DFT results

r2SCAN+rVV10 run on C10H12N8S2Zn (space group C2/c, monoclinic) finished: distance between the nearest carbon and hydrogen atoms = 1.08 Å, distance between the nearest carbon and nitrogen atoms = 1.18 Å, distance between the nearest carbon and sulfur atoms = 1.61 Å, distance between the nearest zinc and nitrogen atoms = 1.90 Å
DFT-r2SCAN run on Ir2RuY4 (space group R-3m, rhombohedral) finished: ΔHf = -0.69 eV per atom